Simulation summary

formula	space group	case	theory	result
C4H3P3	Pc	-	r2SCAN+D3(BJ)	volume 15.3 Å³/atom
PtLi	Pmmn	-	WC	density of states within about 0.2 eV of the Fermi level 0.557 states/eV per atom; mean Fermi velocity 4.469 10⁵ m/s
Ta2W3Ti2	R-3m	on the lattice of Ta2W3Mo2	HSEsol+SOC	density of states within about 0.2 eV of the Fermi level 0.904 states/eV per atom
Ge3Sn4C3	R3m	at 10 GPa	DFT-PBEsol	density of states within about 0.2 eV of the Fermi level 0.264 states/eV per atom